DFT results

With DFT-LDA, we obtain for Sn<sub>3</sub>Ge<sub>2</sub> (Cm) an electronic density of states near the Fermi level (within about 0.4 eV) of 0.449 states/eV per atom, a polycrystalline shear modulus in the Voigt-Reuss-Hill approximation of 30.34 GPa, an E<sub>VRH</sub> of 78.58 GPa and a ν<sub>VRH</sub> of 0.295.
Calculations on a sheet of InGaSSe (P3m1) (2 layers) with HISS yield an electron effective mass m* of 0.20 m0.
Calculations on zinc-blende InAs (F-43m) with r2SCAN meta-GGA yield a calculated highest occupied to lowest unoccupied eigenvalue gap of 0.084 eV.
With rev-vdW-DF2, we obtain for SnGeAs<sub>4</sub>Te<sub>8</sub> (C2/m) a formation energy from the elements of -0.1 eV/atom.
Calculations on the LaCu<sub>2</sub>P<sub>2</sub> (1 0 0) surface (I4/mmm) (7.7 Å film) with r²SCAN+SOC yield an E<sub>surf</sub> of 1.1 J m-2.
With DFT-LDA, we obtain for a substitutional ruthenium impurity at the iridium site (Ru<sub>Ir</sub>) (site 1 of 2) in Sc<sub>2</sub>Ir<sub>3</sub>Rh<sub>3</sub>B<sub>4</sub> (P2/m) (1 in 6) an electronic density of states near the Fermi level (within about 0.4 eV) of 0.389 states/eV per atom and a maximum site-projected spin moment of 0.001 μ_B.
Calculations on a neutral Al vacancy (site 1 of 3) in InGaAl2P4 (P-4m2) (32-atom cell) with r2SCAN meta-GGA yield a mean radial shift ⟨Δr⟩ of the defect's first neighbours (negative if inward) of 0.014 Å and a largest atomic shift in the host crystal of 0.062 Å.
With HSE03, we obtain for a (10-10) slab of GdPdSb (about 8 Å thick) a total magnetic moment per atom of 2.3 Bohr magnetons per atom.
Calculations on LaScNi2Sn2 (C2/m) with r2SCAN meta-GGA yield an electronic density of states near the Fermi level (within about 0.4 eV) of 0.521 states/eV per atom.
With HSE06 hybrid DFT, we obtain for Sn<sub>4</sub>AsSeS<sub>2</sub> (P2/m) an electronic density of states near the Fermi level (within about 0.4 eV) of 0.312 states/eV per atom.
With r²SCAN+rVV10, we obtain for a neutral copper vacancy (V<sub>Cu</sub>) in Cu<sub>2</sub>Ni<sub>3</sub>Ge<sub>2</sub> (R-3m) (28-atom cell, from the pure elements) a ΔE<sub>f</sub> of 0.8 eV.
Calculations on the zircon-type LuVO<sub>4</sub> (1 0 0) surface (7.0 Å film) with HISS+SOC yield a VBM depth below vacuum of 9.2 eV.